At the DFT (r2SCAN) level, the 8 O atoms (those within 4 Å of the defect) at interstitial H (charge -1; as H on metal; nearest metals In at 1.7 Å, Zn at 2.7 Å, In at 2.7 Å, Zn at 3.9 Å and Ga at 3.9 Å) in low-density a-InGaZnO4 (ρ = 5.53 g/cm³) (remark: not checked against measurements; a learned potential made the glass; usually not the lowest form at this charge; includes a lasting rearrangement of the glass; without the cell's charged background, about 0.2 eV higher per unit of positive charge) shows an average defect-induced change in the initial-state O 1s binding energy of the same atoms of -0.04 eV.